3C-GaP, S_P-O_P complex, charge +1, spin 1/2, about Cs symmetry, nucleus: P with 4 Ga at 2.36 Å, 5.98 Å from the atom with the most spin, mean of 2 alike / HSE06 hybrid DFT (remark: this charge is never the stable one; the isotropic part lacks core polarization) / principal ³¹P hyperfine value (smallest in size): 37.2 MHz / principal ³¹P hyperfine value (middle in size): 38.2 MHz / principal ³¹P hyperfine value (largest in size): 54.0 MHz
bare (111) surface of cubic bixbyite In₂O₃, C atom (bonded to H, N and C; one of 2 alike) of intact adsorbed pyridine, coverage 0.56 per nm² / HSE06 ΔSCF on r²SCAN+rVV10 geometries (remark: not checked against measurements; less sure, as electrons probably drifted into a level that the hole pulls down) / core-level C 1s binding-energy shift (relative to C bonded to H, N and C in gaseous pyridine): 0.14 eV
(1̄11) face of monoclinic-phase HfO₂ hydroxylated to 2.3 terminal and 2.3 bridging OH nm⁻² with 2.3 coadsorbed H₂O nm⁻², Cl atom (bonded to Hf of the surface; accepting 3 H bonds from O) of reacted HCl (split into Cl (on Hf) and H (on O)), coverage 0.76 per nm² / r²SCAN ΔSCF on r²SCAN+rVV10 geometries (remark: its lab check passed, but had no case like this; other products may be lower) / core-level Cl 2p3/2 binding energy (from the vacuum level of the adsorbate-free surface, calibrated to one measured line): 203.37 eV
amorphous In-Zn oxide (In:Zn = 1:1), Zn atom (bonded to 4 O at 1.96 to 2.05 Å), defect-free, quenched sample 6 / HSE06 on r²SCAN geometries (remark: such values missed their lab check; a learned potential made the glass) / quadrupole coupling C_Q of ⁶⁷Zn: 15.1 MHz
a-InGaZnO (In:Ga:Zn = 1:3:2), O atom (bonded to 2 Ga and 1 Zn; 2.87 Å from the defect) at an O vacancy holding two H (charge 0; as two H on metals; the missing O was bonded to 2 Ga and 2 Zn; nearest metals Zn at 1.9 Å, Ga at 2.0 Å, Ga at 2.1 Å, Zn at 2.4 Å and Zn at 3.4 Å) / r2SCAN meta-GGA (remark: not checked against measurements; a learned potential made the glass; with the core hole its sign may differ) / initial-state O 1s binding-energy shift (relative to its element's mean in the defect-free film): 0.27 eV / initial-state O 1s binding-energy shift (relative to the same atom without the defect): 0.03 eV
tetragonal rutile SnO₂, Os_Sn center, charge +1, spin 3/2, about D2h symmetry, nucleus: Sn with 6 O at 2.05 to 2.13 Å, 3.74 Å from the atom with the most spin, mean of 4 alike / r²SCAN on HSE06 geometries / net spin on the atom (in its Voronoi cell): 0.003 electrons
surface step Ir(COD)* → Ir(cyclo[CH₂CH₂CHCHCH₂CHCHCH])* + H* on Ir(100), cod: 1,5-cyclooctadiene / harmonic transition-state theory on optB88-vdW//rev-vdW-DF2 (remark: the same calculation in rev-vdW-DF2 missed its lab check on barriers) / log10 of the forward rate constant in s⁻¹ (200 °C): 3.5 / log10 of the forward rate constant in s⁻¹ (300 °C): 5.2 / log10 of the forward rate constant in s⁻¹ (400 °C): 6.3 / log10 of the backward rate constant in s⁻¹ (300 °C, per site at unit coverages): 4.1
monoclinic HfO₂, space group P21/c, with Y on 12.5% and W on 6.25% of cation sites, stress-free, one quasi-random Hf26Y4W2O64 cell / HSE06 on r²SCAN+rVV10 geometries (remark: not checked against measurements) / theoretical band gap (counting any defect levels): 3.8 eV